Hf4Pt2AlGa [Pmmm] (1 + 1 superlattice) was studied in r2SCAN, where its mean distance from Al to its 12 nearest neighbours equals 2.951 Å.